First-principles data

formula & space group & method & density of states at the Fermi level [per eV per atom] \\
\hline
Hf$_{6}$CrSb$_{2}$ & P$\bar{6}$2m, hexagonal & r2SCAN & 0.53 \\
Ti$_{5}$AuAl$_{2}$ & I4/mmm, tetragonal & r2SCAN & 0.69 \\
Ni$_{2}$TiGa & P6$_{3}$/mmc, hexagonal & r2SCAN & 0.64 \\
Y$_{3}$Mg$_{3}$IrCu$_{2}$ & P$\bar{6}$2m, hexagonal & r2SCAN & 0.90 \\
YMg$_{6}$Zr & P$\bar{6}$m2, hexagonal & r2SCAN & 0.59 \\
LaNiGa$_{6}$ & P4/mmm, tetragonal & r2SCAN & 0.25 \\
YOsPO & P4/nmm, tetragonal & r2SCAN & 0.19 \\
ε-Cu$_{3}$Sn & Cmcm, orthorhombic & r2SCAN & 0.26 \\
Mg$_{14}$HfNb & Amm2, orthorhombic & r2SCAN & 0.51 \\
CuNiSe$_{4}$ & C2/m, monoclinic & r2SCAN & 0.38 \\
CaRh$_{4}$As$_{2}$ & P4$_{2}$/mnm, tetragonal & r2SCAN & 0.51 \\
NiV$_{2}$Te$_{5}$ & Cmcm, orthorhombic & r2SCAN+rVV10 & 0.68 \\
Ba$_{2}$NiCuN & P4/mmm, tetragonal & r2SCAN & 0.45 \\
TaTeS & P2$_{1}$/m, monoclinic & r2SCAN+rVV10 & 0.41 \\
Mg$_{4}$Zn$_{2}$In$_{5}$ & P2/m, monoclinic & r2SCAN & 0.35 \\
FeRuRh$_{2}$Ir$_{4}$ & P4/mmm, tetragonal & r2SCAN & 0.99 \\
Ca$_{2}$Ag$_{9}$In & R$\bar{3}$m, rhombohedral & r2SCAN & 0.31 \\
La8RhZn2 & C2/m & r2SCAN & 0.88 \\
BaPt$_{3}$GeP & Cmcm, orthorhombic & r2SCAN & 0.35 \\
LaScMgGa & F-43m & r2SCAN & 0.69 \\
Mg$_{2}$Ir$_{3}$PtSi$_{4}$ & P$\bar{4}$m2, tetragonal & r2SCAN & 0.34 \\
Fe$_{6}$GaSi & P4/mmm, tetragonal & r2SCAN & 0.42 \\
BaLa$_{2}$O$_{2}$ & I4/mmm, tetragonal & r2SCAN+rVV10 & 0.51 \\
Y$_{3}$NiPd$_{2}$ & P4/mmm, tetragonal & r2SCAN & 0.61 \\